Within HSE, a Si dangling bond (backed by three N) with added H near the interface of SiO2 on Si3N4 (model 2) (d_int = 5.4 Å (in a-Si3N4, from interface #1)) (remark: one site in one model; shallow levels aren't counted; a lower structure may be missing) is found to have a lowest-formation-energy charge state across the whole amorphous Si3N4 band gap of 0.00 e.